Compound; Case; Theory; Remark; Result
uncovered (110) face of tungsten; "surface W atom (bonded to 10 W, and to Co of the adsorbate; level with the adsorbate-free surface's top heavy atom; one of 4 alike) beside the adsorbed product of the step CoCp2 → Co(C5H5)* + C5H5*, coverage 0.88 per nm²"; PBEsol ΔSCF on r2SCAN+rVV10 geometries; "its lab check passed, but had no case like this; the product may have lower forms"; "W 4f7/2 BE (vs. E_F, one-point calibration to experiment) 31.25 eV; W 4f7/2 core-level shift with respect to the substrate line -0.14 eV"
orthorhombic Hf0.5Zr0.5O2 MIM structure with W(001) electrodes; "W atom (bonded to 1 H at 1.81 Å and 8 W at 2.64 to 3.33 Å; bonded to the added H; in the electrode's outer plane that the polarization points away from) at interstitial H (1.5 Å into the orthorhombic Hf0.5Zr0.5O2 from the electrode's outer plane that the polarization points away from) in a stack"; PBEsol ΔSCF on r2SCAN geometries; "atoms' shifts narrowly missed their lab check; one small model of the interface"; "Fermi-level-referenced W 4f7/2 binding energy (calibrated with one measured line) 30.78 eV; W 4f CLS vs. the average BE in the defect-free electrode interior -0.25 eV; initial-state part of ΔE_B(W 4f) w.r.t. the mean E_B of interior electrode sites with the defect absent -0.10 eV; W 4f CLS, final-state part (ref. electrode interior mean, no defect) -0.15 eV"